DFT results

DFT-HSE06 run on AuInSb (gold indium antimonide) [P3m1] (remark: doubtful: it includes the strain energy of another functional's geometry) finished: heat of formation = 0.0 eV/atom